Simulation summary

Crystal; Functional; Remark; Result
adsorbed Rh monomer at a type-B step (triangular microfacet) on Au(111); transition-state theory on r²SCAN+rVV10; "this method missed its lab check on barriers; the adatom is metastable, as it's lower once it enters or rearranges the surface; functionals disagree on its spin; only a scale, as the barrier is under 3 kT"; "rate constant k(250 °C) per path for terrace hops 1.6e+11 s⁻¹; rate constant k(400 °C) per path for terrace hops 2.7e+11 s⁻¹"
adsorbed Hf monomer at a type-B step (triangular microfacet) on Pd(111); transition-state theory on PBEsol; "the same calculation in r2SCAN+rVV10 missed its lab check on barriers; the adatom is metastable, as it's lower once it enters or rearranges the surface; the program warned about an electronic state; only a scale, as the barrier is under 3 kT"; "rate constant k(250 °C) per path for terrace hops 2.5e+11 s⁻¹; rate constant k(400 °C) per path for terrace hops 4.1e+11 s⁻¹"
single adatom of Zr at a step of type A (square microfacet) on Cu(111); transition-state theory on r²SCAN+rVV10; "this method missed its lab check on barriers; the adatom is metastable, as it's lower once it enters or rearranges the surface; only a scale, as the barrier is under 3 kT"; "rate constant k(25 °C) per path for terrace hops 1.7e+11 s⁻¹; rate constant k(100 °C) per path for terrace hops 2.7e+11 s⁻¹; rate constant k(250 °C) per path for terrace hops 4.6e+11 s⁻¹; rate constant k(400 °C) per path for terrace hops 6.1e+11 s⁻¹"
a single Bi adatom at a B step (with a triangular microfacet) of Ti(0001); transition-state theory on r²SCAN+rVV10 with PBEsol's prefactor; "this method missed its lab check on barriers; only a scale, as the barrier is under 3 kT"; "rate constant k(25 °C) per path for terrace hops 8.3e+10 s⁻¹; rate constant k(100 °C) per path for terrace hops 1.4e+11 s⁻¹; rate constant k(250 °C) per path for terrace hops 2.4e+11 s⁻¹; rate constant k(400 °C) per path for terrace hops 3.3e+11 s⁻¹"
adsorbed Sb monomer at a type-B step (triangular microfacet) on Ru(0001); transition-state theory on RPBE with PBEsol's prefactor; the same calculation in r2SCAN+rVV10 missed its lab check on barriers; "rate constant k(25 °C) per path for terrace hops 4.4e+08 s⁻¹; rate constant k(100 °C) per path for terrace hops 2.4e+09 s⁻¹; rate constant k(250 °C) per path for terrace hops 1.6e+10 s⁻¹; rate constant k(400 °C) per path for terrace hops 4.6e+10 s⁻¹"
a single Pd adatom at an A step (with a square microfacet) of Rh(111); transition-state theory on PBEsol; "the same calculation in r2SCAN+rVV10 missed its lab check on barriers; only a scale, as the barrier is under 3 kT"; "rate constant k(250 °C) per path for terrace hops 8.7e+10 s⁻¹; rate constant k(400 °C) per path for terrace hops 1.7e+11 s⁻¹"
single adatom of Ti at a step of type A (square microfacet) on Re(0001); transition-state theory on r²SCAN+rVV10; this method missed its lab check on barriers; "rate constant k(25 °C) per path for terrace hops 4.5e+10 s⁻¹; rate constant k(100 °C) per path for terrace hops 9.8e+10 s⁻¹"
single Pt adatom at a close-packed step on the Ir(100) surface; transition-state theory on RPBE with r²SCAN+rVV10's prefactor; the same calculation in r2SCAN+rVV10 missed its lab check on barriers; "rate constant k(25 °C) per path for terrace hops 0.0016 s⁻¹; rate constant k(100 °C) per path for terrace hops 1.8 s⁻¹; rate constant k(250 °C) per path for terrace hops 5000 s⁻¹; rate constant k(400 °C) per path for terrace hops 410000 s⁻¹"